First-principles data

## CuAg₂C₃N₃S₃ in Cm, #8
r²SCAN-L results
volume: 21 Å³ per atom

## ordered ZrPtSTe₁.₅Se₁.₅ in Cm, #8
PBEsol results
density of states within about 0.4 eV of the Fermi level: 0.248 states/eV per atom

## ScAgCuIn in F-43m, +2% biaxial strain in the (001) plane
SG4 results
density of states within about 0.2 eV of the Fermi level: 0.380 states/eV per atom
mean Fermi velocity: 5.853 10⁵ m/s
energy relative to the unstrained cell: 3.776 meV/atom
mean in-plane stress, positive in tension: 1.656 GPa

## BeAu₂I₃Br in Cm, #8
PBE0 results
theoretical smallest direct gap: 2.922 eV

## Cs₃CuF₆ in P1̄, #2
PBEsol+DMFT results
largest lasting moment of a d shell in the paramagnet: 1.802 μB
largest instantaneous moment of a d shell: 1.849 μB

## orthorhombic perovskite KNbO₃, -1.6% isotropic strain within the (010) plane
r²SCAN+D3(BJ)-ATM results
energy relative to the unstrained cell: 7.530 meV/atom
mean in-plane stress, positive in tension: -5.976 GPa

## Sc₄S₃ in R3̄m, #166
SCAN results
density of states within about 0.2 eV of the Fermi level: 0.548 states/eV per atom

## MgMnPd4Au2N2 in I4/mmm
r²SCAN results
remark: not the ground state
formation energy: -0.2 eV per atom

## Mg₄Pt₃AuGa₂ in C2, #5, +3% isotropic strain within the (001) plane
r²SCAN results
volume: 18 Å³ per atom

## LaNiC2 in Amm2
PBEsol+DMFT results
largest lasting moment of a d shell in the paramagnet: 0.041 μB
largest instantaneous moment of a d shell: 1.065 μB
mass enhancement of the quasiparticles: 1.068

## ordered Sn₀.₇₅Ge₀.₂₅S₂ in P1, #1
HSE06 results
density: 3.255 g/cm³
mean distance to the nearest neighbour: 2.322 Å
lattice constant a: 6.090 Å
lattice constant b: 6.284 Å
lattice constant c: 10.42 Å
mean distance from Sn to its 4 nearest neighbours: 2.413 Å

## YCuOSe in P4/nmm, #129
PBEsol results
remark: without LO-TO splitting
highest zone-center phonon: 526 cm⁻¹

## 8H-ZnS, -0.8% isotropic strain within the (112̄0) plane
r²SCAN results
energy relative to the unstrained cell: 1.094 meV/atom
mean in-plane stress, positive in tension: -1.120 GPa

## WCu₄ in R3̄m, #166
PBEsol results
density of states within about 0.2 eV of the Fermi level: 0.428 states/eV per atom
elastic constant C11: 234.1 GPa
elastic constant C12: 220.3 GPa
elastic constant C13: 118.8 GPa
elastic constant C33: 301.5 GPa
elastic constant C44: 64.76 GPa

## NaSrInF6 in P312, at 10 GPa
LDA (VWN) results
theoretical smallest direct gap: 5.604 eV

## ordered In₀.₂Al₀.₈Sb₀.₂As₀.₈ in R3m, #160, +1% isotropic strain within the (112̄0) plane
HSE06 results
remark: without LO-TO splitting
highest zone-center phonon: 375 cm⁻¹

## GaB4P4Sb in Imm2
WC results
density of states within about 0.2 eV of the Fermi level: 0.035 states/eV per atom

## WNb₂Si₂ in P4/mbm, #127
r²SCAN results
resistivity from phonons at 300 K (in the basal plane): 33.95 μΩ cm
resistivity from phonons at 300 K (along c): 51.90 μΩ cm
electron-phonon coupling constant λ: 0.573
electrons' mean free path at 300 K: 3.981 nm

## GaAl2PAs2 in I-4m2, -1% uniaxial strain along [001]
GFN1-xTB (tight binding) results
energy relative to the unstrained cell: 0.374 meV/atom
uniaxial stress, positive in tension: -0.541 GPa

## Y₃Ru₂Cd in P4/mmm, #123
PBEsol results
remark: doubtful
phonon-limited resistivity at 300 K: 16 μΩ cm

## ordered Mg₀.₅Zn₀.₅S₀.₇₅Se₀.₂₅ in P3m1, #156, uniaxial strain ε = -1% along [112̄0]
HSE12s results
volume: 22 Å³ per atom

## MgScMoO₄ in Imma, #74
PBEsol results
elastic Debye temperature: 523.5 K

## Pt2CuAl in P4mm
PBEsol results
remark: doubtful: the cell is unstable against strain in DFT
elastic constant C11: 144.0 GPa
elastic constant C12: 228.0 GPa
elastic constant C13: 196.4 GPa
elastic constant C33: 289.3 GPa
elastic constant C44: 81.44 GPa

## Na₃AuO in Pm3̄m, #221, +1% isotropic strain within the (001) plane
PBEsol results
lowest optical phonon at the zone centre (negative if imaginary): 78.16 cm⁻¹